{"compound": "IrNi", "space_group": "C2/m", "method": "r2SCAN meta-GGA", "V_zz(Ir) [×10²¹ V/m²]": 6.33, "quadrupole asymmetry parameter for iridium": 0.33}
{"compound": "Li2CuP2O7", "space_group": "C2/c", "system": "at 300 K", "method": "r2SCAN meta-GGA", "phonon frequency at which cumulative κ_lat reaches 90% of the total [1/cm]": 207}
{"compound": "VMnSe₄", "space_group": "C2/m", "method": "r2SCAN with spin–orbit coupling", "orbital magnetic moment of manganese with spins along [0.19 0 1] [μ_B]": 0.027, "Mn orbital moment for magnetization along the b axis [μ_B]": 0.030}
{"compound": "AuRbI₂", "space_group": "R3̄m", "method": "r2SCAN+rVV10", "absolute value of eQV_zz/h at the gold nucleus [MHz]": 514, "highest zero-field quadrupole resonance frequency of the Au nuclei [MHz]": 257}